Calculated properties

- rhodium metal (Rh), (0 0 1)-oriented surface, t_film = 23.0 Å: PET-MAD-S 1.6 (machine-learned potential) surface energy 2.61 J/m2
- CoSr2H6 (Fm-3m, No. 225), (1 1 1)-oriented surface, t_film = 12.9 Å: SevenNet-l3i5 (machine-learned potential) surface energy 0.35 J/m2
- Mo2W (P-3m1, No. 164), (11-20)-oriented surface, t_film = 9.0 Å: PBE surface energy 2.97 J/m2
- Al5P3As2 (R3m), (11-20) surface, 7.9 Å film: PBE (remark: doubtful: it includes the strain energy of another functional's geometry) surface energy 0.81 J/m2